According to PBE, the (010) surface of Mo2C in Pbcn (9.0 Å film) (remark: doubtful: it includes the strain energy of another functional's geometry) has a specific surface energy of 3.14 J/m^2.
According to PBE, the (010) surface of TiNbAl4 in Amm2 (5.9 Å film) has a specific surface energy of 1.91 J/m^2.